Calculated properties

Crystal	Space group	System	Method	Remark	Result
CrMo2B12	Immm	-	SevenNet-0 (machine-learned potential)	-	ΔHf -0.24 eV per atom
Ge1 S1 Sn1 Te1	R3m	(11-20) surface, 6.2 Å film	DFT-r2SCAN	-	ionisation energy 4.55 eV
Co1 Pd1	P-6m2	(11-20) surface, 9.3 Å film	DFT-PBEsol	-	E_surf 2.10 J/m²
PbCl2-type ThS2	-	(001) surface, 12.8 Å film	DFT-PBEsol	-	average nearest-neighbor distance 2.761 Å; film thickness t from the outermost nuclear positions 11.52 Å; shortest nearest-neighbor distance 2.715 Å
Cd1 Mg1 O4 Zn2	Amm2	-	HSE06@PBE	-	computed band gap 2.29 eV
tetragonal GeO2	-	(110) surface, 6.3 Å film	DFT-PBEsol	-	E_vac − E_CBM 6.19 eV
C	-	B substituting for C in a sheet, 3.12% B	DFT-PBE	doubtful	electron work function 4.96 eV
Ba1 F8 Sr3	Pm-3m	-	DFT-PBEsol	-	cell length a 5.861 Å